amorphous indium gallium oxide with an atomic In:Ga ratio of 1:2, In atom (bonded to 5 O and 1 H; to 6 O without the defect; 1.87 Å from the defect) at interstitial H (charge -1; as H on metal; nearest metals Ga at 1.8 Å, In at 1.9 Å, In at 2.7 Å, Ga at 2.9 Å and Ga at 3.4 Å) | HSE06 on r²SCAN geometries (remark: such values missed their lab check, which had only other elements; a learned potential made the glass; usually not the lowest form at this charge) | ¹¹⁵In quadrupolar coupling constant C_Q -141 MHz
β-Ga2O3, Cr(Ga), charge +2, spin 1/2, on the Ga site with 4 O at a mean 1.84 Å, about Cs symmetry, nucleus: O with 1 Cr at 1.67 Å and 2 Ga at 2.14 to 2.15 Å, 1.67 Å from the atom with the most spin | PBEsol on HSE06 geometries | ¹⁷O hyperfine coupling (Axx + Ayy + Azz)/3 -2.08 MHz | electron–nuclear dipolar coupling constant T for ¹⁷O (A∥ = A_iso + 2T) -9.17 MHz | e²qQ/h for ¹⁷O 3.59 MHz | ∫(ρ↑ − ρ↓) dV over the atom's Voronoi cell 0.023 electrons